DFT results

formula  symmetry  system  theory  remark  result
splitting of surface-bound Ti(CH3)Cl3 into surface-bound Ti(CH2)Cl3 and one hydrogen adatom on the Si termination of C54-TiSi2(111) precovered with N(CH3)2 at an areal density of 3.7 nm⁻²  -  1.36 nm² surface supercell  optB88-vdW//rev-vdW-DF2  the same calculation in rev-vdW-DF2 missed its lab check on clean surfaces' barriers; the barrier may be far too high, as the path may not begin at the reactant's lowest pose; it binds differently on the clean surface  change in transition-state energy from the clean surface, with both energies relative to the gas 0.74 eV
(CH3)3CNH2* → CH3C(CH2)(CH3)NH2* + H* on Ru(0001) precovered with 2.9 CH2CHCH2/nm²  -  1.02 nm² surface supercell  optB88-vdW//rev-vdW-DF2  the same calculation in rev-vdW-DF2 missed its lab check on clean surfaces' barriers  reaction barrier measured from the adsorbed reactant 0.85 eV; change in transition-state energy from the clean surface, with both energies relative to the gas 0.59 eV
amorphous InGa3Zn2O8 capped with amorphous Al2O3  -  O atom (bonded to 2 Ga at 1.79 to 1.93 Å and 1 In at 2.15 Å; 4.6 Å from the defect's centre; 4.6 Å into the amorphous InGa3Zn2O8 from the interface) at an O vacancy (charge 0; 6.5 Å into the amorphous InGa3Zn2O8 from the interface) in a stack  HSE06 ΔSCF  atoms' shifts narrowly missed their lab check; one small model of the interface; not converged with the cell's size  O 1s core-electron binding energy shift (ΔCEBE), zeroed at the interior average of the amorphous InGa3Zn2O8 film without the defect -0.57 eV
diamond cubic silicon  Fd-3m, No. 227  (Bi_{Si}–Pt_{Si}) defect complex, charge 0, spin 1/2, about Cs symmetry, nucleus: Si with 4 Si at 2.35 to 2.36 Å, 3.47 Å from the atom with the most spin  r2SCAN on HSE06 geometries  the ground state is unsure  atomic spin population (Voronoi partitioning) 0.032 electrons
amorphous Hf0.5Zr0.5O2 on amorphous SiO2  -  Si atom (bonded to 4 O at 1.57 to 1.73 Å; 2.1 Å from the defect's centre; 1.6 Å into the amorphous SiO2 from the interface) at an O vacancy (charge +2; 3.1 Å into the amorphous SiO2 from the interface) in a stack  DFT-HSE06  one small model of the interface; includes a wider rearrangement of the stack  q_IAO(Si) in the ground state 1.79 e
(100)-oriented Si0.5Ge0.5 with a bare surface (tilted dimers, p(2×2) superstructure)  -  Si atom (in Cl5Si2; bonded to 3 Cl and Si) of reacted Si2Cl6 (split into Cl5Si2 (on Ge) and Cl (on Si)), θ = 0.82 nm⁻²  PBEsol ΔSCF on r2SCAN+rVV10 geometries  not checked against measurements; one random arrangement of the alloy; other products may be lower  Si 2p3/2 core-level shift (CLS) from the line of Si with bonds to 3 Cl and to Si in gas-phase Si2Cl6 -1.49 eV
rutile tin dioxide  P42/mnm, No. 136  (Nb_{Sn}–Va_{Sn}) defect complex, charge -2, spin 1/2, about C1 symmetry, nucleus: Sn with 6 O at 2.04 to 2.08 Å, 3.98 Å from the atom with the most spin  DFT-HSE06  the isotropic part lacks core polarization  isotropic component of the tin-119 hyperfine tensor 20.7 MHz; A_dip(¹¹⁹Sn) (A∥ = A_iso + 2A_dip) -0.33 MHz
S_O near the amorphous HfO2/WS2 monolayer heterointerface  -  3.0 Å into the amorphous HfO2 from interface 1, at a site bonded to 3 Hf, Fermi level at the VBM of monolayer WS2, against orthorhombic S8 and O2 molecules  HSE06+D3(BJ)  one site in one model; not checked against measurements  ΔE_f, charge state 0 3.91 eV
the reaction Si2Cl6* → 2 SiCl3* on Ni-terminated δ-Ni2Si(100) (axes b < a < c) precovered with 22.9 Ni per nm²  -  1.05 nm² cell  RPBE//rev-vdW-DF2  the path may rise further; only an estimate, as no saddle converged; further bonds break past the saddle; the reactant is unbound in this method, so this means little  reaction barrier measured from the adsorbed reactant 0.14 eV
Mo(110)-(2×1)-O (θ = 1/2, 3-fold hollow sites)  -  surface Mo atom (bonded to O and 10 Mo, and to 2 F of the adsorbate; 1.1 Å below the adsorbate-free surface's top heavy atom) beside reacted ClF3 (split into Cl (on Mo) and 3 × F (on Mo)), θ = 0.89 nm⁻²  r2SCAN ΔSCF on r2SCAN+rVV10 geometries  its lab check passed, but had no case like this; other products may be lower  Mo 3d5/2 binding energy (referenced to the Fermi level, calibrated to one measured line) 228.55 eV; Mo 3d5/2 CLS relative to the substrate component 0.65 eV; initial-state contribution to the Mo 3d5/2 core-level shift relative to the substrate peak 0.76 eV; final-state (screening) contribution to the Mo 3d5/2 binding energy shift from the substrate line -0.11 eV
initially bare 4H-SiC(11-20), after adsorbing 0.9 HF per nm²  -  reaction HF(g) → HF(surface, split or whole), 1.07 nm² cell  r2SCAN+rVV10  this method missed its lab check on metals  coverage-averaged reaction energy, 0 → this coverage -3.94 eV
an antiparallel bilayer of boron phosphide in Ab Ba stacking  -  sites lettered from the bottom, anions in capitals  optB86b-vdW  not checked against measurements  calculated band gap E_g 0.90 eV
polar orthorhombic (Pca21) HfO2 with La on 6.25% of the cation sites and compensating vacancies on 1.56% of the O sites  -  (001) film, equibiaxial strain -2%, one SQS realization (Hf30La2O63), lowest unconstrained path found for polarization switching in 32 f.u.  DFT (LDA)  not checked against measurements  barrier height for polarization switching 31.8 meV per formula unit
α-MoO3(010) following HF adsorption on the bare surface to θ = 10.8 nm⁻²  -  removal of one surface atom as H2O(g), surface unit cell of 1.29 nm²  r2SCAN+rVV10  not checked against measurements; a rebuilt layer, which a real surface needn't reach; an upper bound; the slab may be too thin  lowest removal energy found among the sites, with any ligands supplied by the surface 0.93 eV
hydroxylated anatase TiO2 (001) facet with 4.7 singly coordinated OH groups per nm²  -  surface O atom (bonded to H and 2 Ti; 1.4 Å below the adsorbate-free surface's top heavy atom) beside intact adsorbed Hf(NMe2)4, θ = 0.78 nm⁻²  PBEsol ΔSCF on r2SCAN+rVV10 geometries  its lab check passed, but had no case like this; the real surface's full reconstruction is left out; at best metastable, as a reacted form is lower  O 1s core-level binding energy (CLBE, from the surface's pre-adsorption vacuum level, aligned to one measured peak) 536.48 eV; O 1s CLS relative to the substrate component 0.80 eV
HZO  Pc, No. 7  (C_{O}–Mg_{Hf}) defect complex, polar orthorhombic phase, Hf and Zr in alternate (001) planes, charge +1, spin 1/2, on the O site with 2 Hf and 1 Zr at a mean 2.11 Å, about C1 symmetry, nucleus: Mg with 6 O at 1.95 to 2.31 Å and 1 C at 2.23 Å, part of the defect, 2.23 Å from the atom with the most spin  DFT-HSE06  this charge is never the stable one; the isotropic part lacks core polarization  isotropic part of the ²⁵Mg hyperfine tensor 1.12 MHz; ²⁵Mg axial hyperfine parameter b (A∥ = a + 2b) -0.63 MHz